Simulation summary

Q: What does r2SCAN+rVV10 give for orthorhombic CsGdMnSe3 in Cmcm (evaluated at temperature T = 300 K)?
A: The phonon thermal conductivity is 1.5 W/m·K, the isotopically pure lattice thermal conductivity is 1.5 W/m·K, the lattice thermal conductivity at a grain size of 100 nm is 1.2 W/m·K, the thermal diffusivity α (lattice only) is 1.1 mm²/s, the constant-volume heat capacity is 1.31 MJ/(m³ K) and the C_v-weighted anharmonic phonon linewidth as % of frequency is 1.8.

Q: What does DFT-r2SCAN give for α-samarium sesquisulfide (evaluated at temperature T = 300 K)?
A: The phonon thermal conductivity is 2.7 W/m·K, the isotopically pure lattice thermal conductivity is 2.7 W/m·K, the lattice thermal conductivity at a grain size of 100 nm is 2.0 W/m·K, the thermal diffusivity α (lattice only) is 1.6 mm²/s, the constant-volume heat capacity is 1.68 MJ/(m³ K) and the C_v-weighted anharmonic phonon linewidth as % of frequency is 2.1.